Task: estimate the r²SCAN result for the W-Ru-Pt compound WRu2Pt (P4/mmm, no. 123).
Answer: resistivity at 300 K 10.9 μΩ cm

Q: What does r²SCAN give for ScInS3 (scandium indium sulfide) (R3c, no. 161)?
A: The calculated band gap is 2.18 eV.

Q: What does LDA give for MgCu2GeTe4 (I-42m)?
A: The volume is 27.2 Å³/atom.

Task: estimate the r²SCAN result for ordered Na2Se0.25S0.75 (Pm-3m, no. 221).
Answer: energy of mixing from Na2Se and Na2S in the Fm-3m structure 3.812 meV/atom